Computed values

Cu₃In (I4/mmm, tetragonal) by LDA -> near-Fermi-level density of states (DOS, window half-width ≈ 0.2 eV) 0.274 states/eV per atom, mean carrier speed at the Fermi energy 12.43 10⁵ m/s
AgAl5 (P2/m) by MS-PBEl -> near-Fermi-level density of states (DOS, window half-width ≈ 0.2 eV) 0.358 states/eV per atom
Mg2ZrPt3 (P4/mmm), on the lattice of Mg2TaPt3 by r²SCAN -> near-Fermi-level density of states (DOS, window half-width ≈ 0.2 eV) 0.369 states/eV per atom, intraband plasma frequency ωp (isotropic average) 5.827 eV, in-plane Drude plasma frequency 5.767 eV, c-axis unscreened plasma energy 5.944 eV, ⟨ρλ⟩ (orientational average) 12.15 10⁻¹⁶ Ω m², ρ0λ within the basal plane 12.04 10⁻¹⁶ Ω m²
Nb₄WMo (P-3m1, trigonal) by PBEsol -> near-Fermi-level density of states (DOS, window half-width ≈ 0.2 eV) 0.925 states/eV per atom, intraband plasma frequency ωp (isotropic average) 7.872 eV, in-plane Drude plasma frequency 7.903 eV, c-axis unscreened plasma energy 7.809 eV, ⟨ρλ⟩ (orientational average) 5.761 10⁻¹⁶ Ω m², ρ0λ within the basal plane 5.694 10⁻¹⁶ Ω m²
NbTa₃ (Immm, orthorhombic), 8 GPa by AM05 -> near-Fermi-level density of states (DOS, window half-width ≈ 0.2 eV) 1.269 states/eV per atom, mean carrier speed at the Fermi energy 4.859 10⁵ m/s
AgCu₂Al (Ama2, orthorhombic) by HSE06 -> near-Fermi-level density of states (DOS, window half-width ≈ 0.2 eV) 0.274 states/eV per atom
NbMoN (P4/nmm, tetragonal), under biaxial strain of -2% in the (001) plane by vdW-DF3-opt2 -> near-Fermi-level density of states (DOS, window half-width ≈ 0.2 eV) 0.278 states/eV per atom, E_strain 21.80 meV atom⁻¹, average in-plane stress (σxx + σyy)/2 (tensile > 0) -14.23 GPa
ZrNi₂Sn (P6₃/mmc, hexagonal) by LDA -> near-Fermi-level density of states (DOS, window half-width ≈ 0.2 eV) 0.683 states/eV per atom
TiTaAgAl (Pmmm) by PBEsol (remark: doubtful: it relaxed to a cell whose proportions differ from the given one's by over 8%) -> near-Fermi-level density of states (DOS, window half-width ≈ 0.2 eV) 0.925 states/eV per atom, mean carrier speed at the Fermi energy 3.763 10⁵ m/s, shear modulus (VRH average) 42.13 GPa, polycrystalline Young's modulus (Hill) 115.4 GPa, intraband plasma frequency ωp (isotropic average) 5.079 eV, ⟨ρλ⟩ (orientational average) 8.340 10⁻¹⁶ Ω m²
TaZn₂Al (P4/mmm, tetragonal) by OFR2 -> near-Fermi-level density of states (DOS, window half-width ≈ 0.2 eV) 0.224 states/eV per atom
In₄BP₅ (I-4m2, tetragonal), with the lattice vectors of Ga₄BP₅ by EV93 -> near-Fermi-level density of states (DOS, window half-width ≈ 0.2 eV) 0.042 states/eV per atom
ZnPd₂In (Fm-3m, cubic) by PBEsol+SOC -> near-Fermi-level density of states (DOS, window half-width ≈ 0.2 eV) 0.369 states/eV per atom, mean carrier speed at the Fermi energy 9.708 10⁵ m/s
FeB (P-6m2, hexagonal), under biaxial strain of +2.25% in the (11-20) plane by LDA -> near-Fermi-level density of states (DOS, window half-width ≈ 0.2 eV) 0.469 states/eV per atom, mean carrier speed at the Fermi energy 3.453 10⁵ m/s, E_strain 15.84 meV atom⁻¹, average in-plane stress (σxx + σyy)/2 (tensile > 0) 14.28 GPa
TiCu2Ni2 (I4/mmm) by r²SCAN -> near-Fermi-level density of states (DOS, window half-width ≈ 0.2 eV) 0.786 states/eV per atom, spin polarization around the Fermi energy 24.63 %, highest spin moment of any atom 0.254 μ_B
Ti3LiAl2 (Cmmm) by r²SCAN -> near-Fermi-level density of states (DOS, window half-width ≈ 0.2 eV) 0.934 states/eV per atom, intraband plasma frequency ωp (isotropic average) 3.482 eV, ⟨ρλ⟩ (orientational average) 12.28 10⁻¹⁶ Ω m²
Mo5Pt3 (Cmmm) by LDA -> near-Fermi-level density of states (DOS, window half-width ≈ 0.2 eV) 0.751 states/eV per atom